Calculated properties

| Crystal | Space group | System | Functional | Result |
|---|---|---|---|---|
| Zr2ZnN | P63/mmc | - | r2SCAN | volume 16 Å³ per atom |
| Pd15P2(20-25) | R-3 | - | r2SCAN | work function 5.0 eV |
| Ca2LaAgF8 | I4/mmm | O-for-F substitution | r²SCAN, against HSE06's band edges | peak of the defect's emission 1.93 eV; defect's classical barrier to capture 0.58 eV |
| Y2Ir2Al(001) | Immm | - | LDA | work function 2.9 eV |
| LiNb3Cl8 | Cmce | - | r2SCAN | calculated band gap 1.0 eV |
| Th5AsSe4 | Immm | - | PBEsol | formation energy -1.6 eV per atom |
| MnW23N48 | C222 | - | HSE06 | calculated band gap 0.5 eV |
| Ba3MnNb2O9 | P-3m1 | - | HSE06 | calculated least direct gap 2.98 eV |